With HSE06 hybrid DFT, we obtain for Ir2Nb (P6/mmm) a mean atomic volume of 15.4 Å³ per atom.

Calculations on CoHgS2 (R-3m) with r2SCAN meta-GGA yield a mean atomic volume of 18.4 Å³ per atom.

Calculations on Cu9Pd2Pt (P4/mmm) with PET-OMat-S (machine-learned potential) yield a mean atomic volume of 12.8 Å³ per atom.

With HSE06 hybrid DFT, we obtain for PbSc2Sb (Cmcm) a mean atomic volume of 25.2 Å³ per atom.